We ran HSE06 hybrid DFT on a neutral H interstitial in KAg3CdC6N6 in P312 (34-atom cell) and found that its maximum displacement of a host atom from its unrelaxed position is 0.494 angstrom. When orthorhombic TlCrO2Cl2 in Pmm2 is calculated with HSE06 hybrid DFT, the maximum atom-resolved spin moment is 2.922 μ_B.